Pb3SnO4 in Pm, +1% biaxial strain in the (001) plane; LDA (remark: doubtful: the k-points may have missed a band edge, or a crossing of bands); electron effective mass 0.44 m₀
TiO$_{2}$ in #180, sheared by +3% between the [1$\bar{1}$00] and [11$\bar{2}$0] axes; PBEsol (remark: without LO-TO splitting); highest Γ-point phonon frequency 979 cm^-1 [expt.: unstrained TiO2 (rutile, P42/mnm): highest zone-centre phonon 24.78 THz (B2g mode, Raman scattering)]
ZrSnS$_{4}$, sheet; optB88-vdW (remark: doubtful: it includes the strain energy of another functional's geometry); ΔE$_{f}$ -1.06 eV per atom
SiSn in R3m; PBE; ΔE$_{f}$ 0.19 eV per atom
Li2TaNbO6 in Pmm2; MACE-MPA-0 (machine-learned potential); ΔE$_{f}$ -2.70 eV per atom
monoclinic Bi2TiMoO8 in C2; PET-MAD-S 1.6 (machine-learned potential); V/N 13.1 Å3/atom
Ba$_{2}$LaTaO$_{6}$ in #148, +2% equibiaxial strain in (0001); PBEsol; unit-cell parameter a 6.260 Å; lattice constant c 14.44 Å; mass per unit volume 7.022 g/cm^3; ⟨d$_{NN}$⟩ 2.200 Å; d$_{min}$(Ba–first shell) 2.752 Å; first-shell Ba bond distance (max.) 3.178 Å
AgIn in #156, [0001] axis strained uniaxially by +0.8%; SCAN; V/N 20.8 Å3/atom
Ba$_{2}$OsInO$_{6}$ in #225; LDA (remark: not the ground state); maximum spin magnetic moment on a single atom 1.561 μB
YInN$_{2}$ in #166; PBE0@PBE; calculated energy gap 3.43 eV
TaNbN$_{2}$ in #187; PET-OMat-S (machine-learned potential); bulk modulus B$_{0}$ 298 GPa
Pt2Ni2SiGe3 in Pm, +2.4% uniaxial strain along [010]; PBEsol; electronic DOS in a window of about ±0.2 eV centered on the Fermi energy 0.322 states/eV per atom; E$_{strain}$ 2.878 meV/atom; tension-positive uniaxial stress 2.596 GPa
VNbO4 in Pc; PBE; V/N 11.2 Å3/atom
CoVO$_{4}$ in #65, -1% equibiaxial strain in (100); MACE-MPA-0 (machine-learned potential); E$_{strain}$ 1.826 meV/atom; direction-averaged in-plane stress σ$_{ip}$ (positive for tension) -2.841 GPa
PdNi in #164; r2SCAN (remark: doubtful: it includes the strain energy of another functional's geometry); ΔE$_{f}$ 0.10 eV per atom
HfTaN$_{2}$ in #164; PET-OMat-S (machine-learned potential); ΔE$_{f}$ -1.17 eV per atom